MgYIn (P31m), Mn-on-Mg substitution (Mn(Mg)), on 1 of 9 sublattice sites by HSE06 -> energy of substitution 0.30 eV
Sr2MgS2I2 (I4/mmm) by HSE06 -> mean atomic volume 29.5 A^3/atom
Mg₄AgIn₅ (P4/mmm), neutral In vacancy (V(In)) (site 3 of 3), periodic cell with 40 atoms by WC -> electronic density of states near the Fermi level (within about 0.4 eV) 0.396 states/eV per atom
(100)-oriented ordered InP₀.₆Sb₀.₄ surface (C2), t_film = 19.4 Å by r2SCAN+D3(BJ) (remark: doubtful: it includes the strain energy of another functional's geometry) -> surface energy γ 0.91 J/m2